Computed values

La2Au2Ga(100) surface in P4/mbm, 11.8 Å thin film; DFT (PBEsol); work function: 3.00 eV
Mg3La3Ir2Au(10-10) surface in P-62m, 6.5 Å thin film; vdW-DF-cx; work function: 2.04 eV
BaWFeP2(100) surface in I-4m2, 5.8 Å thin film; PBEsol+SOC; work function: 3.54 eV
Sr3Mg2Au3Sn(010) surface in Amm2, 13.5 Å thin film; DFT (PBEsol); work function: 2.83 eV
TaFeGe(11-20) surface in P63mc, 4.1 Å thin film; HSEsol; work function: 4.29 eV
La5Ir2(001) surface in C2/c, 10.9 Å thin film; optB88-vdW; work function: 2.30 eV
MnP-type palladium monogermanide(110) surface, 7.6 Å thin film; DFT (PBEsol); work function: 4.49 eV
Mg4Ag5Bi in P4/mmm, (110) surface, 4.8 Å film; hybrid DFT (HSE06); work function: 3.79 eV
Zr5AlPb2(101) surface in I4/mcm, 4.9 Å thin film; DFT (r2SCAN); work function: 3.73 eV
CaIr2RhAl4(10-10) surface in R-3m, 3.6 Å thin film; DFT (PBEsol); work function: 3.98 eV
MgNiSn2(100) surface in Cmmm, 4.6 Å thin film; hybrid DFT (HSE06); work function: 4.18 eV
Sc2Co3Ga(10-10) surface in P63/mmc, 4.3 Å thin film; DFT (PBEsol); work function: 3.38 eV
ZrGe3 in Cmcm, (001) surface, 9.6 Å film; hybrid DFT (HSE06); work function: 4.33 eV
La4YIn5(110) surface in P4/mmm, 8.1 Å thin film; r2SCAN+D3(BJ)+SOC (remark: doubtful: the cell's symmetry or starting geometry may have kept it from a lower structure); work function: 3.36 eV
RhPd5(101) surface in P4/mmm, 10.6 Å thin film; r2SCAN+SOC; work function: 4.81 eV
V3SiC(110) surface in Cmcm, 5.8 Å thin film; r2SCAN+rVV10; work function: 3.81 eV
ruthenium trioxide(11-20) surface in P6322, 9.4 Å thin film; hybrid DFT (HSE06); work function: 7.01 eV
La8PtAu2, (110) slab, about 10 Å thick, orientation given in the ordered crystal's axes, with lutetium in place of the outermost lanthanum; hybrid DFT (HSE06); work function: 2.98 eV
ZrNbRuC(11-20) surface in P-6m2, 6.2 Å thin film; EV93; work function: 3.02 eV
YMn2Si2(100) surface in I4/mmm, 3.8 Å thin film; TM; work function: 4.41 eV
WSi2C3, (010) film, about 14 Å thick (on the ordered crystal's own axes), with Sn for the outermost C; optB86b-vdW; work function: 4.15 eV
lanthanum monoxide, (110) slab, around 10 angstroms thick, outermost lanthanum swapped out for neodymium; DFT (PBEsol); work function: 1.95 eV
Ti3Nb3GeSi2 in P-62m, (10-10) surface, 17.7 Å film; DFT (r2SCAN); work function: 4.18 eV
Ti3Cu2 in I4/mmm, (110) surface, 8.7 Å film; DFT (PBEsol); work function: 4.29 eV